DFT results

Within LDA, Zr2LaKO6 (space group C2/m) (remark: doubtful: it includes the strain energy of another functional's geometry) is found to have a formation enthalpy of -3.39 eV atom⁻¹.
PtPdCo3Fe2 (space group Cm) was studied in PBEsol, where its formation enthalpy equals 0.01 eV atom⁻¹.
Within PBEsol, VSi2O6 (space group C2/c) is found to have a formation enthalpy of -2.63 eV atom⁻¹.
Within TM, Ti4C2GeSn (space group P-6m2) (remark: doubtful: it includes the strain energy of another functional's geometry) is found to have a formation enthalpy of -0.90 eV atom⁻¹.
Within PBEsol, Rh2Si (space group Pnma) is found to have a formation enthalpy of -0.77 eV atom⁻¹.
BiAu (space group Fm-3m) was studied in HSE06 (remark: doubtful: it includes the strain energy of another functional's geometry), where its formation enthalpy equals 0.05 eV atom⁻¹.
A sheet of Hf3PtS8 (space group P2/m) (1 layer) was studied in MACE-MPA-0+D3(BJ) (machine-learned potential), where its formation enthalpy equals -1.22 eV atom⁻¹.
Within r2SCAN, TiCdNa2O4 (space group I-4) is found to have a formation enthalpy of -2.26 eV atom⁻¹.